First-principles data

Formula & Space group & Method & Result \\
\hline
C₁₆H₁₄BaO₈ & C2/c, No. 15 & r²SCAN+rVV10 & m_n* at 2° to the bc-plane normal 14 mₑ; effective electron mass m*_e (⊥ to that direction) 17 mₑ \\
Rb₃Re₂NCl₁₀ & I4/mmm, No. 139 & r²SCAN+rVV10 & electron eff. mass (ab plane) 6.8 mₑ; conduction-band effective mass along c 1.4 mₑ \\
KVF₆ & R3̄, No. 148 & r2SCAN & electron eff. mass (ab plane) 26 mₑ; conduction-band effective mass along c 34 mₑ \\
Bi2MnSe4 & C2/m & r²SCAN+rVV10 & effective electron mass at 2° to the c direction 0.15 mₑ; m_e*[010] 0.18 mₑ; m_n* at 2° to the bc-plane normal 0.55 mₑ \\
Fr₃Hg₂F₉ & P3̄m1, No. 164 & r2SCAN & electron eff. mass (ab plane) 1.7 mₑ; conduction-band effective mass along c 28 mₑ \\
In₂SnTe₄ & P4̄2m, No. 111 & r²SCAN+rVV10 & electron eff. mass (ab plane) 0.41 mₑ; conduction-band effective mass along c 0.27 mₑ \\
Li₆Co₂OF₁₁ & P1, No. 1 & r²SCAN+U & m_e* at 6° from b 8.5 mₑ; effective electron mass at 11° to the ab-plane normal 15 mₑ \\
NaYCd₂O₄ & I4/mmm, No. 139 & r2SCAN & electron eff. mass (ab plane) 0.24 mₑ; conduction-band effective mass along c 0.22 mₑ \\
C4H6CuO6 & P21/c & r²SCAN+rVV10 & m_e*[010] 12 mₑ; m_n* at 16° to the bc-plane normal 19 mₑ; effective electron mass at 16° to the c direction 42 mₑ \\
MnFeNb₄O₁₂ & P2₁, No. 4 & r²SCAN+U & conduction-band effective mass along c 6.3 mₑ; electron effective mass m* parallel to the reciprocal axis a* 30 mₑ; m_e*[010] 41 mₑ \\
RbKRhCl6 & P312 & r²SCAN+rVV10 & electron eff. mass (ab plane) 12 mₑ; conduction-band effective mass along c 21 mₑ \\
Ga₂PoSe₄ & I4/m, No. 87 & r²SCAN+rVV10 & electron eff. mass (ab plane) 0.25 mₑ; conduction-band effective mass along c 0.35 mₑ \\